Simulation summary

1. CuGaSi (P4/nmm), under biaxial strain of -4.5% in the (001) plane: DFT (PBE) (remark: doubtful) energy relative to the unstrained cell 15.02 meV/atom
2. HfCl4 (P2/c), -3% strain along [001], no Poisson relaxation: PBE+D3(BJ) calculated smallest direct gap 3.962 eV
3. Pb2ZrTiO6 (P4mm): DFT (PBEsol) hole mass (harmonic mean over directions) 0.515 m_e
4. Ca2SbH (P-6m2), 6 GPa: DFT (LDA) volume 27 Å³/atom
5. CsRbH2 (R-3m): PET-OMat-S (machine-learned potential) energy of formation -0.2 eV/atom
6. Pt2RuNiGe4 (Pm), 1.5 GPa: PET-OMat-S (machine-learned potential) volume 16 Å³/atom
7. GeSi5C5Sn (P3m1), (0001) in-plane biaxial strain of +1%, no out-of-plane cell relaxation: DFT (PBE) mean distance to the nearest neighbour 1.961 Å, shortest distance from Ge to its first shell of neighbours 2.306 Å, longest distance from Ge to its first shell of neighbours 2.429 Å
8. Ru3Co3Ni (R3m), +1.5% uniaxial strain along [0001]: MACE-MPA-0 (machine-learned potential) energy relative to the unstrained cell 3.030 meV/atom, uniaxial stress, positive in tension 5.129 GPa